DFT results

When a dilute P solute in NbSiAs (P4/nmm) is calculated with r²SCAN (remark: it replaces As), the dissolution enthalpy under solute-saturated conditions is 0.12 eV and the volume difference relative to the pure host is -3.1 Å³ per solute atom. When a dilute Sn solute in CoCu$_2$Al$_7$ (P4/mnc) is calculated with r²SCAN (remark: it replaces Al; with a chemical potential of -0.07 eV for the replaced atom), the E$_{sol}$ relative to the pure solute element is 0.86 eV. We ran r2SCAN+rVV10 on TaNiS$_5$ (Cmcm) and found that its exfoliation energy is 20.2 meV Å⁻², its energy cost per atom of exfoliating a layer is 62 meV per atom, its single-layer electronic density of states at the Fermi energy is 0.16 per eV per atom, its monolayer WF is 6.20 eV and its out-of-plane distance between a layer's outermost nuclei is 3.67 angstrom. When Ca$_2$YTaO$_6$ (P2$_1$/c) is calculated with r²SCAN, the heat of formation is -3.47 eV/atom. We ran r²SCAN on Ta$_5$VC$_6$ (C2/m) and found that its heat of formation is -0.66 eV/atom. When a Se-on-Bi antisite defect in α-bismuth triselenide is calculated with r2SCAN+rVV10 with HSE06 band edges (remark: further charges may be stable), the (+/-) charge transition level above the VBM is 0.40 eV and the (+/-) charge transition level below the CBM is 0.42 eV. When a random alloy of CdMgSe (48.6% Cd) (F$\bar{4}$3m) is calculated with HSE, the computed band gap including spin-orbit coupling is 2.38 eV and the computed band gap bowing parameter is 0.49 eV. We ran r2SCAN+rVV10 on PtRhSe₄ (P2/m, no. 10) and found that its heat of formation is -0.47 eV/atom.